Computed values

Within DD-PBE0 on HSE06 geometries, an Au substitutional on Al in wurtzite aluminium nitride (space group P63mc) (charge +2, spin 1, about C3v symmetry) is found to have a total spin population on the Al atoms of 0.04 electrons, a total spin population on the Au atoms of 0.41 electrons and a total spin population on the N atoms of 1.55 electrons. A Sc substitutional on Al in corundum (aluminium oxide) (charge -1, spin 1/2, about C1 symmetry) was studied in PBEsol on HSE06 geometries, where its total spin population on the Al atoms equals 0.16 electrons, its total spin population on the O atoms equals 0.35 electrons and its total spin population on the Sc atoms equals 0.49 electrons.